Simulation summary

LDA gives orthorhombic Ga$_4$NP$_2$Bi [Pmm2, no. 25] a ΔH$_f$ of -0.1 eV atom⁻¹.
r²SCAN gives tetragonal Sr$_4$CoAu [P4/mmm, no. 123] a ΔH$_f$ of 0.0 eV atom⁻¹.
SevenNet-l3i5 (machine-learned potential) gives tetragonal Li$_2$MgSnSe$_4$ [I$\bar{4}$, no. 82] a ΔH$_f$ of -0.9 eV atom⁻¹.
OFR2 predicts that Zr3In2Al [P4/mmm] has a ΔH$_f$ of -0.4 eV atom⁻¹.